crystal; space group; method; remark; ΔE_mix vs. R3m In3AlP3Sb and R3m Ga3AlP3Sb [meV/atom]
AlGa2InP3Sb; Pm; PBEsol+D3; doubtful: it includes the strain energy of another functional's geometry; 17.55